DFT results

r²SCAN+rVV10 predicts that rhombohedral sodium bifluoride (11-20) with a cubic zirconia (110) overlayer has an ideal work of separation (W<sub>sep</sub>) of 1.35 J/m^2, a minimum distance across the interface d<sub>min</sub> of 1.01 Å and an interface dipole potential of -0.167 eV.
r²SCAN+rVV10 predicts that iridium (001) in contact with tin dioxide (110) (remark: this method failed a lab check: a work of adhesion's change between two substrates) has a separation work of 2.03 J/m^2, a work of adhesion W<sub>ad</sub> (at most 2γ_metal) of 2.03 J/m^2 and an angle of contact of 115 degrees.
r²SCAN+rVV10 predicts that cubic yttrium antimonide (100) with a fcc rhodium (100) overlayer has an ideal work of separation (W<sub>sep</sub>) of 3.16 J/m^2, a minimum distance across the interface d<sub>min</sub> of 2.56 Å and a contact potential difference of 1.08 eV.
r²SCAN+rVV10 gives monoclinic Ba<sub>3</sub>P<sub>14</sub> (011) with a tetragonal bismuth oxyselenide (112) overlayer an ideal work of separation (W<sub>sep</sub>) of 0.465 J/m^2, a minimum distance across the interface d<sub>min</sub> of 2.65 Å and an interface dipole potential of -0.00856 eV.